In4GaP2As3 (P1), neutral P vacancy (VP) (next to 1 Ga and 3 In), 30-atom cell, μi = μi(pure element) | DFT (LDA) (remark: doubtful: it includes the strain energy of another functional's geometry) | formation enthalpy 2.80 eV
Pd13Ag3 (Amm2), neutral Pd vacancy (VPd) (site 3 of 7), Pd-rich environment, 32 atoms per supercell | DFT-HSE06 (remark: doubtful: it includes the strain energy of another functional's geometry) | formation enthalpy 1.24 eV
Ti2WMoS8 (Imm2), neutral S vacancy (VS) (site 1 of 4), 24-atom cell, μi = μi(pure element) | rVV10 | formation enthalpy 3.38 eV
ScPtNiSn (F-43m), neutral Ni-on-Sn antisite, 32-atom cell, from the pure elements | DFT-PBEsol | formation enthalpy 1.20 eV
Ba2CuGeSi2 (Fmmm), neutral Ba vacancy (VBa) (next to 2 Cu, 2 Ge and 8 Si), 24-atom cell, μi = μi(pure element) | PET-OMAD-S (machine-learned potential) | formation enthalpy 2.87 eV
ordered Sn0.125Ge0.75Si0.125 (R3), neutral Sn vacancy (VSn), 32-atom cell, μi = μi(pure element) | vdW-DF-cx (remark: doubtful: it includes the strain energy of another functional's geometry) | formation enthalpy 1.35 eV
BaPtAl6 (P4/mmm), neutral Pt self-interstitial (Pt_i), 32-atom cell, μi = μi(pure element) | DFT-r2SCAN | formation enthalpy -0.84 eV
Y6GaTe5 (C2/m), neutral Y vacancy (VY) (site 1 of 2), 36-atom cell, μi = μi(pure element) | DFT-PBEsol | formation enthalpy 1.81 eV